| compound | case | functional | remark | result |
|---|---|---|---|---|
| the reaction TaCp2(NH)* → TaCp2* + NH* on N-terminated ε-TaN(10-11) | - | RPBE//rev-vdW-DF2 | - | activation energy from the adsorbed reactant 0.77 eV |
| surface reaction AlCl3* → AlCl2* + Cl* on aluminum-terminated RuAl(100) precovered with 1.9 PF3/nm² | simulation cell of 1.07 nm² in the surface plane | r²SCAN+rVV10//rev-vdW-DF2 | the same calculation in rev-vdW-DF2 missed its lab check on clean surfaces' barriers | activation energy from the adsorbed reactant 0.60 eV; TS energy vs. gas-phase reactant -2.05 eV |
| AlHI2* → AlI2* + H* step on Al-terminated D0₂₃-ZrAl3(110) | - | optB88-vdW//rev-vdW-DF2 | the same calculation in rev-vdW-DF2 missed its lab check | activation energy from the adsorbed reactant 0.32 eV; TS energy vs. gas-phase reactant -2.19 eV |
| adsorbed CH3CH2CH3 → adsorbed CH3CHCH3 + adsorbed H on η2-CuAl(001) with Al/Cu termination, lattice axes labelled so that b < c < a | - | RPBE//rev-vdW-DF2 | the reactant is unbound in this method, so this means little | activation energy from the adsorbed reactant 1.56 eV |
| Mo(NH2)(PF3)2* → Mo(NH2)(PF3)* + PF3* on the Mo/N-terminated β-Mo2N(001) surface | - | RPBE//rev-vdW-DF2 | an earlier saddle may be higher; only an estimate, as no saddle converged; the top lies below the separated reactants or products | activation energy from the adsorbed reactant -0.02 eV |
| the reaction SiH3N(CH3)2* → N(CH3)2* + SiH3* on Si-terminated C54-TiSi2(111) precovered with 1.7 C6H6 per nm² | 1.82 nm² cell | rev-vdW-DF2 | this method missed its lab check on clean surfaces' barriers; the barrier may be too high, as the path starts above the reactants' lowest state | activation energy from the adsorbed reactant 0.34 eV |
| reaction Rh(Me-amd)(CO)2* → Rh(Me-amd)(CO)* + CO* on Rh(111) precovered with 5.1 C2H5 per nm² | 1.57 nm² cell, Me-amd: N,N'-dimethylacetamidinate | rev-vdW-DF2 | this method missed its lab check on clean surfaces' barriers; a ligand is bound by another atom than usual | activation energy from the adsorbed reactant 0.10 eV |
| Cl loss from adsorbed CoCl2 to give CoCl* and Cl* on the Al/Co termination of CoAl(110) after preadsorption of 6.6 CH3/nm² | simulation cell of 0.91 nm² in the surface plane | RPBE//rev-vdW-DF2 | the layer rearranges into a higher form than its reference, and a lower one may exist | activation energy from the adsorbed reactant 0.72 eV |
| reaction NiCp(NO)* → Ni(NO)* + (Cp)* on Al/Ni-terminated NiAl(110) precovered with 4.3 C2H5 per nm² | simulation cell of 0.94 nm² in the surface plane | r²SCAN+rVV10//rev-vdW-DF2 | the same calculation in rev-vdW-DF2 missed its lab check on clean surfaces' barriers; the layer rearranges into a higher form than its reference, and a lower one may exist; a lower path may have been missed; only an estimate, as no saddle converged | activation energy from the adsorbed reactant 2.50 eV; TS energy vs. gas-phase reactant 0.03 eV |
| the reaction CH3OH* → CH3* + OH* on Ru(0001) precovered with 11.8 O per nm² | 1.02 nm² cell | rev-vdW-DF2 | this method missed its lab check on clean surfaces' barriers; the barrier may be too high, as the path starts above the reactants' lowest state | activation energy from the adsorbed reactant 2.24 eV; reverse reaction barrier with respect to separately adsorbed products 1.80 eV; TS energy vs. gas-phase reactant 1.51 eV; TS energy shift, covered minus clean surface, gas-referenced 0.58 eV |
| reaction Ni(CH2CHCH2)(Cp)* → Ni(cyclo[CCHCHCHCH])(CH2CHCH2)* + H* on Si-terminated NiSi2(111) precovered with 15.6 Ni per nm² | simulation cell of 1.15 nm² in the surface plane | RPBE//rev-vdW-DF2 | - | activation energy from the adsorbed reactant 1.02 eV; TS energy vs. gas-phase reactant 0.68 eV |
| the reaction Ir(CH2CHCH2)3* → Ir(CH2CHCH2)2* + CH2CHCH2* on Ir(211) precovered with 7.7 NH per nm² | 1.82 nm² cell | r²SCAN+rVV10//rev-vdW-DF2 | the same calculation in rev-vdW-DF2 missed its lab check on clean surfaces' barriers | activation energy from the adsorbed reactant 0.49 eV; TS energy vs. gas-phase reactant -2.11 eV; TS energy shift, covered minus clean surface, gas-referenced 3.97 eV |
| dissociation of adsorbed Pt(C2H5)F5 into adsorbed Pt(C2H4)F5 and H on Pt(111) | - | rev-vdW-DF2 | this method missed its lab check; further bonds break past the saddle | activation energy from the adsorbed reactant 0.99 eV |
| the reaction Al(C2H5)3* → Al(C2H5)2* + C2H5* on Al-terminated Al3Ti(110) precovered with 7.1 Br per nm² | 1.4 nm² cell | rev-vdW-DF2 | this method missed its lab check on clean surfaces' barriers; the surface itself rearranges; the layer has a lower arrangement that the search missed; the search may have missed a lower arrangement of the layer; may include a further rebuilding of the surface; only an estimate, as no saddle converged | activation energy from the adsorbed reactant 1.37 eV |
| the reaction SiH3I* → SiH3* + I* on Co/Si-terminated CoSi2(110) | - | optB88-vdW//rev-vdW-DF2 | the same calculation in rev-vdW-DF2 missed its lab check; it probably has a faster way to split | activation energy from the adsorbed reactant 0.08 eV; TS energy vs. gas-phase reactant -1.28 eV |
| reaction Ti(N(CH3)2)Cl* → TiCl* + N(CH3)2* on N/Ti-terminated TiN(100) | - | rev-vdW-DF2 | this method missed its lab check; an earlier saddle may be higher | activation energy from the adsorbed reactant 1.83 eV |
| the reaction Zn(C2H5)2* → Zn(C2H5)* + C2H5* on Mo(110) precovered with 2.3 acac per nm² | 1.75 nm² cell, acac: acetylacetonate | RPBE//rev-vdW-DF2 | it may split as it lands; the layer has a lower arrangement that the search missed; the reactant is unbound in this method, so this means little | activation energy from the adsorbed reactant 0.07 eV |
| reaction SiH3Cl* → SiH2Cl* + H* on Si-terminated PtSi(011) (axes b < a < c) precovered with 3.8 CH3 per nm² | simulation cell of 1.58 nm² in the surface plane | RPBE//rev-vdW-DF2 | the reactant is unbound in this method, so this means little | activation energy from the adsorbed reactant 0.17 eV |
| SiH2Cl2(a) → SiH2Cl(a) + Cl(a) on Si-terminated NbSi2(10-12) predosed to a coverage of 6.5 Br atoms/nm² | simulation cell of 1.53 nm² in the surface plane | r²SCAN+rVV10//rev-vdW-DF2 | the same calculation in rev-vdW-DF2 missed its lab check on clean surfaces' barriers; the surface itself rearranges; an adsorbed state may be short-lived; the layer rearranges into a higher form than its reference, and a lower one may exist; only an estimate, as no saddle converged | activation energy from the adsorbed reactant 1.38 eV |
| reaction Hf(CH3O)(MeCp)(CH3)* → Hf(MeCp)(CH3)* + CH3O* on Si-terminated HfSi(210) (axes b < c < a) | - | RPBE//rev-vdW-DF2 | - | activation energy from the adsorbed reactant 1.34 eV |
| reaction Sc(Me-amd)Cp2* → ScCp2* + Me-amd* on Al/Sc-terminated Al3Sc(111) precovered with 6.9 H per nm² | 2.03 nm² cell, Me-amd: N,N'-dimethylacetamidinate | r²SCAN+rVV10//rev-vdW-DF2 | the same calculation in rev-vdW-DF2 missed its lab check on clean surfaces' barriers; the search may have missed a lower arrangement of the layer; only an estimate, as no saddle converged; further bonds break past the saddle | activation energy from the adsorbed reactant 1.26 eV |
| the reaction SiH3N(CH3)2* → N(CH3)2* + SiH3* on Ni-terminated δ-Ni2Si(100) (axes b < a < c) precovered with 5.7 Cl per nm² | 1.05 nm² cell | optB88-vdW//rev-vdW-DF2 | the same calculation in rev-vdW-DF2 missed its lab check on clean surfaces' barriers; the layer rearranges into a higher form than its reference, and a lower one may exist; it may split as it lands | activation energy from the adsorbed reactant 0.73 eV |
| dissociation of adsorbed SiBrCl3 into adsorbed SiCl3 and adsorbed Br on the Si-terminated (021) surface of ZrSi2 (c < a < b setting) | - | r²SCAN+rVV10//rev-vdW-DF2 | the same calculation in rev-vdW-DF2 missed its lab check; DFT didn't follow the whole path | activation energy from the adsorbed reactant 0.29 eV; TS energy vs. gas-phase reactant -0.12 eV |
| surface reaction SiCl3CH3_ads → SiCl2CH3_ads + Cl_ads on tetragonal MoSi2(110) terminated by both Mo and Si atoms | - | RPBE//rev-vdW-DF2 | the saddle has no imaginary mode on a rigid slab | activation energy from the adsorbed reactant 0.48 eV; TS energy vs. gas-phase reactant 0.25 eV |